1. tetragonal TiS2 in I4_1/amd, No. 141, Se dopant on a S site, 1 in every 32 substituted: optB88-vdW computed energy separation between the highest filled and lowest empty states 0.000 eV
2. rhombohedral CuGaSi2O6 in R3, No. 146, neutral Cu-on-Si antisite defect (site 1 of 2), 40 atoms/cell: DD-PBE0 (remark: doubtful: the k-mesh, or the interpolation on it, may be too coarse) computed energy separation between the highest filled and lowest empty states 0.670 eV
3. Hg3ZnSeTe3 in R3m, Sb substituting for Te (next to 4 Hg), 1 in 12: DFT-PBEsol (remark: doubtful: the moment doesn't fit the electron count, so bands are partly filled on this k-mesh) computed energy separation between the highest filled and lowest empty states 0.000 eV
4. rhombohedral YAgOSe in R-3m, No. 166, Cl dopant on a Se site, 1 in every 8 substituted: r2SCANh computed energy separation between the highest filled and lowest empty states 0.000 eV
5. ZrTe, neutral Zr vacancy in a sheet, 36-atom cell: DFT-HSE06 (remark: doubtful) computed energy separation between the highest filled and lowest empty states 0.168 eV
6. trigonal BaTaRhO6 in P312, No. 149: HISS computed energy separation between the highest filled and lowest empty states 1.846 eV, largest on-site spin moment 1.193 μ_B
7. trigonal MgCd2STe2 in P3m1, No. 156, In dopant on a Cd site (next to 3 S and 1 Te), 1 in every 8 substituted: DFT (LDA) computed energy separation between the highest filled and lowest empty states 0.000 eV
8. β-BiTaO4, La dopant on a Ta site (site 1 of 2), 1 in every 4 substituted: DFT-HSE06 computed energy separation between the highest filled and lowest empty states 2.460 eV
9. rhombohedral Sb2Se2Te in R3m, No. 160, Ge dopant on a Te site, 1 in every 7 substituted: DFT (LDA) computed energy separation between the highest filled and lowest empty states 0.000 eV
10. orthorhombic ordered Cs0.2Rb0.8I in Immm, No. 71, Se dopant on an I site (site 1 of 3), 1 in every 15 substituted: DSH computed energy separation between the highest filled and lowest empty states 3.823 eV, total magnetic moment per cell 1 μ_B, largest on-site spin moment 0.878 μ_B
11. monoclinic Mg2Pb3S5 in C2/m, No. 12, Bi dopant on a Mg site, 1 in every 6 substituted: rev-vdW-DF2 computed energy separation between the highest filled and lowest empty states 0.000 eV
12. triclinic MgBi4O8 in P-1, No. 2, F dopant on an O site (next to 3 Bi), 6.25% F doping: DFT-HSE06 computed energy separation between the highest filled and lowest empty states 0.798 eV, total magnetic moment per cell 0.999 μ_B, largest on-site spin moment 0.192 μ_B
13. monoclinic Fr2ZnTe2 in C2/c, No. 15, Bi dopant on a Te site, 1 in every 12 substituted: DD-r2SCANH computed energy separation between the highest filled and lowest empty states 1.850 eV, total magnetic moment per cell 1 μ_B, largest on-site spin moment 0.373 μ_B
14. tetragonal ZrS in I4_1md, No. 109, Hf dopant on a Zr site, 1 in every 18 substituted: DFT-PBEsol computed energy separation between the highest filled and lowest empty states 0.000 eV
15. orthorhombic SnSi11 in C222, No. 21, neutral vacancy on the Si sublattice (site 4 of 5), 24 atoms/cell: r2SCAN+rVV10 computed energy separation between the highest filled and lowest empty states 0.000 eV
16. trigonal Hg2Zn4SeTe5 in P3m1, No. 156, Sb dopant on a Zn site (site 1 of 4), 1 in every 12 substituted: DFT-HSE06 computed energy separation between the highest filled and lowest empty states 0.000 eV
17. CaGa2As2 in P63/mmc, Bi substituting for As, 6.25% Bi: DFT-r2SCAN computed energy separation between the highest filled and lowest empty states 0.194 eV
18. trigonal ordered In0.5Ga0.5P0.5Sb0.5 in P3m1, No. 156, Ge dopant on a Ga site, 11.1% Ge doping: BEEF-vdW computed energy separation between the highest filled and lowest empty states 0.000 eV
19. orthorhombic PbO2 in Pnnm, No. 58, F dopant on an O site, 1 in every 16 substituted: DFT-r2SCAN computed energy separation between the highest filled and lowest empty states 0.000 eV
20. tetragonal Tl2TiFCl4 in P4/mmm, No. 123, neutral vacancy on the Cl sublattice, 32 atoms/cell: DFT-HSE06 computed energy separation between the highest filled and lowest empty states 0.343 eV, total magnetic moment per cell 5 μ_B, largest on-site spin moment 1.180 μ_B
21. orthorhombic V3O7 in Pmmn, No. 59, neutral vacancy on the O sublattice (site 2 of 3), 40 atoms/cell: HSE06+D3(BJ) computed energy separation between the highest filled and lowest empty states 1.189 eV
22. Cu2MnSiSe4 in I-42m: vdW-DF2 computed energy separation between the highest filled and lowest empty states 0.144 eV
23. trigonal GaAl5P2As4 in P3m1, No. 156, neutral Al-on-P antisite defect (next to 4 Al), 48 atoms/cell: r2SCAN+D3(BJ)-ATM computed energy separation between the highest filled and lowest empty states 0.000 eV
24. hexagonal ordered WSe1.5Te0.5 in P-6m2, No. 187, neutral vacancy on the W sublattice (site 1 of 3), 36 atoms/cell: M11 (remark: doubtful: the moment doesn't fit the electron count, so bands are partly filled on this k-mesh) computed energy separation between the highest filled and lowest empty states 0.000 eV, total magnetic moment per cell 1.778 μ_B, largest on-site spin moment 0.408 μ_B